Simulation summary

## tetragonal Na3SbS4 (space group P-421c), 121Sb Mössbauer spectrum
r²SCAN results
Sb isomer shift relative to InSb: 2.72 mm/s
Mössbauer quadrupole coupling of antimony: -0.31 mm/s
principal EFG component V_zz at the Sb site: 0.70 ×10²¹ V/m²
electric field gradient asymmetry η at the antimony nucleus: 0.00

## CsSb(PO4)2 (space group P-3, #147), Sb-121 Mossbauer data
r²SCAN results
Sb isomer shift relative to InSb: 9.44 mm/s
Mössbauer quadrupole coupling of antimony: 0.12 mm/s
principal EFG component V_zz at the Sb site: -0.28 ×10²¹ V/m²
electric field gradient asymmetry η at the antimony nucleus: 0.00

## Mg2Pd9Sb (space group P4/mmm), 121Sb Mössbauer spectrum
r²SCAN results
Sb isomer shift relative to InSb: 0.21 mm/s
Mössbauer quadrupole coupling of antimony: -0.37 mm/s
principal EFG component V_zz at the Sb site: 0.84 ×10²¹ V/m²
electric field gradient asymmetry η at the antimony nucleus: 0.00

## Ba4SnSb (space group I4_1/amd, #141), Sb-121 Mossbauer data
r²SCAN results
Sb isomer shift relative to InSb: 1.29 mm/s
Mössbauer quadrupole coupling of antimony: 0.16 mm/s
principal EFG component V_zz at the Sb site: -0.36 ×10²¹ V/m²
electric field gradient asymmetry η at the antimony nucleus: 0.00

## FeZnSb2 (space group P-3m1, #164), Sb-121 Mossbauer data
r²SCAN results
Sb isomer shift relative to InSb: -0.86 mm/s
Mössbauer quadrupole coupling of antimony: -2.40 mm/s
principal EFG component V_zz at the Sb site: 5.48 ×10²¹ V/m²
electric field gradient asymmetry η at the antimony nucleus: 0.07

## Sr2CrSbO6 (space group Fm-3m), 121Sb Mössbauer spectrum
r²SCAN results
Sb isomer shift relative to InSb: 9.19 mm/s
Mössbauer quadrupole coupling of antimony: -0.01 mm/s
principal EFG component V_zz at the Sb site: 0.014 ×10²¹ V/m²
electric field gradient asymmetry η at the antimony nucleus: 0.00

## YScSb (space group P4/nmm, #129), Sb-121 Mossbauer data
r²SCAN results
Sb isomer shift relative to InSb: 2.02 mm/s
Mössbauer quadrupole coupling of antimony: -1.33 mm/s
principal EFG component V_zz at the Sb site: 3.03 ×10²¹ V/m²
electric field gradient asymmetry η at the antimony nucleus: 0.00

## Ce4Sb3 (space group I-43d, #220), Sb-121 Mossbauer data
r²SCAN+rVV10 results
Sb isomer shift relative to InSb: 1.31 mm/s
Mössbauer quadrupole coupling of antimony: -2.72 mm/s
principal EFG component V_zz at the Sb site: 6.19 ×10²¹ V/m²
electric field gradient asymmetry η at the antimony nucleus: 0.00

## SrBiSbO6 (space group P-31c, #163), Sb-121 Mossbauer data
r²SCAN results
Sb isomer shift relative to InSb: 7.86 mm/s
Mössbauer quadrupole coupling of antimony: -1.37 mm/s
principal EFG component V_zz at the Sb site: 3.13 ×10²¹ V/m²
electric field gradient asymmetry η at the antimony nucleus: 0.00

## CoPtSbO6 (space group P4_2nm, #102), Sb-121 Mossbauer data
r²SCAN results
Sb isomer shift relative to InSb: 7.14 mm/s
Mössbauer quadrupole coupling of antimony: -2.51 mm/s
principal EFG component V_zz at the Sb site: 5.73 ×10²¹ V/m²
electric field gradient asymmetry η at the antimony nucleus: 0.67

## PdPt14Sb (space group Cmmm, #65), Sb-121 Mossbauer data
r²SCAN results
Sb isomer shift relative to InSb: 1.11 mm/s
Mössbauer quadrupole coupling of antimony: -2.95 mm/s
principal EFG component V_zz at the Sb site: 6.72 ×10²¹ V/m²
electric field gradient asymmetry η at the antimony nucleus: 0.51

## Sr2AlSbSe5 (space group Cmc2_1, #36), Sb-121 Mossbauer data
r²SCAN+rVV10 results
Sb isomer shift relative to InSb: -7.52 mm/s
Mössbauer quadrupole coupling of antimony: 4.96 mm/s
principal EFG component V_zz at the Sb site: -11.3 ×10²¹ V/m²
electric field gradient asymmetry η at the antimony nucleus: 0.07

## skutterudite BaFe4Sb12, Sb-121 Mossbauer data
r²SCAN results
Sb isomer shift relative to InSb: -0.63 mm/s
Mössbauer quadrupole coupling of antimony: 7.62 mm/s
principal EFG component V_zz at the Sb site: -17.4 ×10²¹ V/m²
electric field gradient asymmetry η at the antimony nucleus: 0.39

## Ba2GaBiSb (space group Pmmn, #59), Sb-121 Mossbauer data
r²SCAN+rVV10 results
Sb isomer shift relative to InSb: 0.80 mm/s
Mössbauer quadrupole coupling of antimony: -9.21 mm/s
principal EFG component V_zz at the Sb site: 21.0 ×10²¹ V/m²
electric field gradient asymmetry η at the antimony nucleus: 0.54

## Ni2Fe3Sb(PO4)6 (space group R3, #146), Sb-121 Mossbauer data
r²SCAN results
Sb isomer shift relative to InSb: 9.45 mm/s
Mössbauer quadrupole coupling of antimony: 0.03 mm/s
principal EFG component V_zz at the Sb site: -0.063 ×10²¹ V/m²
electric field gradient asymmetry η at the antimony nucleus: 0.00

## AgSbSBr2 (space group Cmcm, #63), Sb-121 Mossbauer data
r²SCAN+rVV10 results
Sb isomer shift relative to InSb: -7.07 mm/s
Mössbauer quadrupole coupling of antimony: 6.42 mm/s
principal EFG component V_zz at the Sb site: 14.6 ×10²¹ V/m²
electric field gradient asymmetry η at the antimony nucleus: 0.99

## Sr3SbAs (space group P2_1/c, #14), Sb-121 Mossbauer data
r²SCAN+rVV10 results
Sb isomer shift relative to InSb: 1.43 mm/s
Mössbauer quadrupole coupling of antimony: 1.49 mm/s
principal EFG component V_zz at the Sb site: -3.40 ×10²¹ V/m²
electric field gradient asymmetry η at the antimony nucleus: 0.70

## SrIr6SiSb3 (space group P-6m2, #187), Sb-121 Mossbauer data
r²SCAN results
Sb isomer shift relative to InSb: 2.38 mm/s
Mössbauer quadrupole coupling of antimony: 3.63 mm/s
principal EFG component V_zz at the Sb site: -8.29 ×10²¹ V/m²
electric field gradient asymmetry η at the antimony nucleus: 0.85

## MnSbTe3 (space group Pnma, #62), Sb-121 Mossbauer data
r²SCAN+rVV10 results
Sb isomer shift relative to InSb: -5.06 mm/s
Mössbauer quadrupole coupling of antimony: 4.98 mm/s
principal EFG component V_zz at the Sb site: -11.4 ×10²¹ V/m²
electric field gradient asymmetry η at the antimony nucleus: 0.40

## ordered CaRh2Sb0.5As1.5 (space group P-4m2, #115), Sb-121 Mossbauer data
r²SCAN results
Sb isomer shift relative to InSb: 0.82 mm/s
Mössbauer quadrupole coupling of antimony: 9.10 mm/s
principal EFG component V_zz at the Sb site: -20.7 ×10²¹ V/m²
electric field gradient asymmetry η at the antimony nucleus: 0.00

## TlSbTe2 (space group R-3m, #166), Sb-121 Mossbauer data
r²SCAN+rVV10 results
Sb isomer shift relative to InSb: -6.72 mm/s
Mössbauer quadrupole coupling of antimony: 0.39 mm/s
principal EFG component V_zz at the Sb site: -0.89 ×10²¹ V/m²
electric field gradient asymmetry η at the antimony nucleus: 0.00

## Mg2SbN (space group R-3m, #166), Sb-121 Mossbauer data
r²SCAN results
Sb isomer shift relative to InSb: -2.11 mm/s
Mössbauer quadrupole coupling of antimony: 23.21 mm/s
principal EFG component V_zz at the Sb site: -52.9 ×10²¹ V/m²
electric field gradient asymmetry η at the antimony nucleus: 0.00

## Ni2SbTe (space group Pbcm, #57), Sb-121 Mossbauer data
r²SCAN results
Sb isomer shift relative to InSb: -0.03 mm/s
Mössbauer quadrupole coupling of antimony: -4.38 mm/s
principal EFG component V_zz at the Sb site: 9.99 ×10²¹ V/m²
electric field gradient asymmetry η at the antimony nucleus: 0.20

## SbClF10 (space group Pbcm, #57), Sb-121 Mossbauer data
r²SCAN+rVV10 results
Sb isomer shift relative to InSb: 9.94 mm/s
Mössbauer quadrupole coupling of antimony: 2.47 mm/s
principal EFG component V_zz at the Sb site: -5.62 ×10²¹ V/m²
electric field gradient asymmetry η at the antimony nucleus: 0.21

## SbSeBr (space group Pnma, #62), Sb-121 Mossbauer data
r²SCAN+rVV10 results
Sb isomer shift relative to InSb: -6.87 mm/s
Mössbauer quadrupole coupling of antimony: 8.10 mm/s
principal EFG component V_zz at the Sb site: -18.5 ×10²¹ V/m²
electric field gradient asymmetry η at the antimony nucleus: 0.17

## AuSbTeO6 (space group P-31c), 121Sb Mössbauer spectrum
r²SCAN results
Sb isomer shift relative to InSb: 7.12 mm/s
Mössbauer quadrupole coupling of antimony: -2.80 mm/s
principal EFG component V_zz at the Sb site: 6.40 ×10²¹ V/m²
electric field gradient asymmetry η at the antimony nucleus: 0.00

## Pd6Au3Sb (space group P21/m), 121Sb Mössbauer spectrum
r²SCAN results
Sb isomer shift relative to InSb: 1.16 mm/s
Mössbauer quadrupole coupling of antimony: 3.37 mm/s
principal EFG component V_zz at the Sb site: -7.68 ×10²¹ V/m²
electric field gradient asymmetry η at the antimony nucleus: 0.95

## Cs3SbO4 (space group Pnma, #62), Sb-121 Mossbauer data
r²SCAN+rVV10 results
Sb isomer shift relative to InSb: 6.03 mm/s
Mössbauer quadrupole coupling of antimony: 0.73 mm/s
principal EFG component V_zz at the Sb site: -1.66 ×10²¹ V/m²
electric field gradient asymmetry η at the antimony nucleus: 0.67

## In4Sb2S9 (space group P-3c1), 121Sb Mössbauer spectrum
r²SCAN results
Sb isomer shift relative to InSb: -8.98 mm/s
Mössbauer quadrupole coupling of antimony: -0.25 mm/s
principal EFG component V_zz at the Sb site: 0.57 ×10²¹ V/m²
electric field gradient asymmetry η at the antimony nucleus: 0.00

## VRhSb (space group F-43m), 121Sb Mössbauer spectrum
r²SCAN results
Sb isomer shift relative to InSb: 2.17 mm/s
Mössbauer quadrupole coupling of antimony: -0.13 mm/s
principal EFG component V_zz at the Sb site: 0.29 ×10²¹ V/m²
electric field gradient asymmetry η at the antimony nucleus: 0.00

## LaSbOSe2 (space group P4/nmm, #129), Sb-121 Mossbauer data
r²SCAN+rVV10 results
Sb isomer shift relative to InSb: -5.65 mm/s
Mössbauer quadrupole coupling of antimony: 7.32 mm/s
principal EFG component V_zz at the Sb site: -16.7 ×10²¹ V/m²
electric field gradient asymmetry η at the antimony nucleus: 0.00

## Zr6Ti4Al3Sb3 (space group P-62m, #189), Sb-121 Mossbauer data
r²SCAN results
Sb isomer shift relative to InSb: 2.30 mm/s
Mössbauer quadrupole coupling of antimony: -4.46 mm/s
principal EFG component V_zz at the Sb site: 10.2 ×10²¹ V/m²
electric field gradient asymmetry η at the antimony nucleus: 0.06